According to HSE06 hybrid DFT, NdAuIn₃ (space group I4mm, #107) (lattice parameters set to NdCuIn₃ values) has a D(E) averaged from about 0.2 eV below to about 0.2 eV above EF of 0.238 states/eV per atom, a spin polarization near the Fermi level of -5.15 % and a largest local spin magnetic moment μ_spin of 3.092 Bohr magnetons.